Calculated properties

Ni<sub>2</sub>CoCu<sub>3</sub>P<sub>3</sub> [Amm2], -1.5% biaxial strain in the (010) plane / vdW-DF-C09 / density of states at the Fermi level 0.503 states/eV per atom / energy relative to the unstrained cell 3.578 meV/atom / mean in-plane stress, positive in tension -3.239 GPa
ZnNiLa<sub>2</sub>S<sub>6</sub> [R-3], at 4 GPa / WC / density of states at the Fermi level 0.458 states/eV per atom
ScGe<sub>2</sub>InTe<sub>5</sub> [P3m1] / LAK / density of states at the Fermi level 0.100 states/eV per atom
YGa2 [P6/mmm], on the lattice of LaGa2 / DFT-PBEsol (remark: doubtful) / density of states at the Fermi level 0.421 states/eV per atom / mean Fermi velocity 6.326 10⁵ m/s
WC [P6<sub>3</sub>mc] / DFT (LDA) / density of states at the Fermi level 0.375 states/eV per atom
ReWS<sub>2</sub>Te<sub>2</sub> [P3m1] / rVV10 / density of states at the Fermi level 0.627 states/eV per atom
Pb<sub>2</sub>IrMnY<sub>2</sub> [P-4m2] / DFT-PBE / density of states at the Fermi level 0.861 states/eV per atom / spin polarisation near the Fermi level 48.50 % / largest spin moment on one atom 3.579 μB
Ni4SiGe3 [R3] / r²SCAN+rVV10 / density of states at the Fermi level 0.297 states/eV per atom
ZrNbN2 [P3m1], +0.75% shear strain between [1-100] and [0001] / DFT-PBE / density of states at the Fermi level 0.822 states/eV per atom / mean Fermi velocity 2.623 10⁵ m/s / energy relative to the unstrained cell 0.103 meV/atom / shear stress 0.307 GPa
Be2Pb2As3P [R3m] / DFT-r2SCAN / density of states at the Fermi level 0.087 states/eV per atom
TaIrAl2 [I-4m2] / revTPSS / density of states at the Fermi level 0.563 states/eV per atom / mean Fermi velocity 3.502 10⁵ m/s
ZrCo<sub>2</sub>Si<sub>2</sub> [I4/mmm], -3% biaxial strain in the (001) plane / DFT-r2SCAN / density of states at the Fermi level 0.390 states/eV per atom
Mo<sub>2</sub>GeSn [P-6m2], at 4 GPa / DFT-PBEsol (remark: doubtful) / density of states at the Fermi level 0.766 states/eV per atom / mean Fermi velocity 2.728 10⁵ m/s
PbSiGeC [R3m] / PW91 / density of states at the Fermi level 0.083 states/eV per atom
MoNbS<sub>4</sub> [P-6m2], at 0.5 GPa / r²SCAN+D3(BJ)-ATM / density of states at the Fermi level 0.428 states/eV per atom
cubic perovskite SrNbO3 [Pm-3m], +2.4% biaxial strain in the (001) plane, other dimensions held / SCAN (remark: doubtful: the k-mesh, or the interpolation on it, may be too coarse) / density of states at the Fermi level 0.269 states/eV per atom
VTiCa<sub>2</sub>O<sub>6</sub> [P4/mmm] / DFT-r2SCAN (remark: doubtful) / density of states at the Fermi level 0.188 states/eV per atom / largest spin moment on one atom 0.742 μB
VMn [Pm-3m], -3% biaxial strain in the (001) plane, other dimensions held / DFT-PBEsol / density of states at the Fermi level 0.303 states/eV per atom / mean Fermi velocity 5.983 10⁵ m/s / energy relative to the unstrained cell 46.97 meV/atom / mean in-plane stress, positive in tension -23.00 GPa
Hg<sub>2</sub>TeS [R-3m], on the lattice of Pb2TeS / LAK / density of states at the Fermi level 0.642 states/eV per atom
NbRuO<sub>4</sub> [Cmmm] / DFT (LDA) / density of states at the Fermi level 0.721 states/eV per atom / largest spin moment on one atom 0.001 μB
Fe4Co4CN [P4/mmm] / DFT-PBE / density of states at the Fermi level 1.135 states/eV per atom / spin polarisation near the Fermi level -24.27 % / largest spin moment on one atom 1.933 μB
MoSi<sub>2</sub> [P6/mmm] / PBE+D2 / density of states at the Fermi level 0.509 states/eV per atom / energy relative to the P6222 structure 661.5 meV/atom
AlWHf [P-6m2] / DFT-PBE / density of states at the Fermi level 0.425 states/eV per atom / mean Fermi velocity 5.949 10⁵ m/s
K2HgBiF6 [Fm-3m], on the lattice of Rb2HgBiF6 / WC / density of states at the Fermi level 0.321 states/eV per atom